La2ScSbO7 [No. 74], at 300 K | r2SCAN | phonon thermal conductivity: 3.7 W m⁻¹ K⁻¹ | lattice thermal conductivity κl in the absence of isotopic disorder: 3.7 W m⁻¹ K⁻¹ | κL at 100 nm grain size: 2.6 W m⁻¹ K⁻¹ | thermal diffusivity α (lattice only): 1.5 mm²/s | CV/V: 2.37 MJ/(m³ K) | heat-capacity-weighted phonon–phonon linewidth in per cent of frequency: 2.8
inverse weberite ZnFeF5·2H2O | r2SCAN+U and HSE06 | electronic contribution to the dielectric constant: 2.28 | lattice contribution to the static dielectric constant: 5.59 | refraction index: 1.51 | birefringence Δn: 0.030 | sub-bandgap reflectance: 0.041 | electronic polarizability: 9.30 Å³ per formula unit
Ba2LuRuO6 [Fm-3m] | r2SCAN | net magnetic moment μ: 0.00 μB per atom
LaNiO2 [No. 123], at 600 K | r2SCAN+U | frequency at 50% cumulative lattice thermal conductivity for 100 nm grains: 112 cm-1 | frequency at 90% cumulative lattice thermal conductivity for 100 nm grains: 431 cm-1
ZnGa2Te3S [No. 1] | HSE06 + SOC | largest principal value of the undoped σ/τ tensor at 900 K: 0.00017 ×10¹⁸ per Ω m s | σ2/τ (undoped, 900 K): 0.00014 ×10¹⁸ per Ω m s | smallest principal value of intrinsic σ/τ at 900 K: 5.8e-05 ×10¹⁸ per Ω m s
Nb3Si [No. 82], at 300 K | r2SCAN | median mean free path of heat-carrying phonons: 62 nm | thermal-conductivity-weighted median phonon group velocity: 3.0 km s⁻¹ | median relaxation time of heat-carrying phonons: 19 ps
CsC4O3SF9 [No. 4] | r2SCAN and r2SCAN+rVV10 | electronic contribution to the dielectric constant: 2.05 | lattice contribution to the static dielectric constant: 0.99 | refraction index: 1.43 | birefringence Δn: 0.013 | sub-bandgap reflectance: 0.032 | electronic polarizability: 15.7 Å³ per formula unit
BaGaAlSe4 [P4/nbm] | r2SCAN+rVV10 | average phonon frequency of the Ba atoms: 80 cm-1 | average phonon frequency of the Ga atoms: 177 cm-1 | average phonon frequency of the Al atoms: 319 cm-1 | average phonon frequency of the Se atoms: 141 cm-1